{"compound": "low-density amorphous InGaZnO4 (5.53 g/cm³)", "system": "O atom (bonded to 1 In and 2 Ga at 1.83 to 2.12 Å), defect-free, quenched sample 5", "method": "r2SCAN with semicore states", "remark": "such values missed their lab check; a learned potential made the glass", "electric quadrupole coupling constant C_Q of the O-17 nucleus [MHz]": 3.13}
{"compound": "amorphous InGaZnO_x (In/Ga/Zn molar ratio 2/1/3)", "system": "Zn atom (bonded to 5 O; to 6 O without the defect; 2.51 Å from the defect) at an O vacancy (charge +2; the missing O was bonded to 2 In and 2 Zn; nearest metals Zn at 2.5 Å, Zn at 2.5 Å, In at 2.5 Å, In at 3.0 Å and Zn at 3.1 Å)", "method": "r2SCAN", "remark": "such values missed their lab check; a learned potential made the glass", "zinc-67 quadrupolar coupling C_Q [MHz]": 20.9, "electric field gradient asymmetry parameter": 0.51}
{"compound": "gaseous Ru(allyl)Cl(CO)2", "system": "name: (allyl)dicarbonylchlororuthenium", "method": "r2SCAN-D4//ωB97X-D3(BJ)", "remark": "not checked against measurements", "IE_v [eV]": 8.71, "adiabatic ionization potential [eV]": 8.16, "vertical electron affinity (VEA) [eV]": 1.62, "electron affinity (adiabatic) [eV]": 2.08, "E(neutral) − E(anion) at the anion's equilibrium geometry [eV]": 2.44}
{"compound": "bare, unpassivated (100) TiN", "system": "O atom (in C5H2F5O2; bonded to C, and to Ti of the surface; accepting an H bond from O) of reacted hexafluoroacetylacetone (enol) (split into C5H2F5O2 (on Ti) and F (on Ti)), coverage 0.86 per nm²", "method": "PBEsol ΔSCF on r2SCAN+rVV10 geometries", "remark": "its lab check passed, but had no case like this; other products may be lower", "Fermi-referenced O 1s XPS binding energy calibrated to a single measured peak [eV]": 532.02}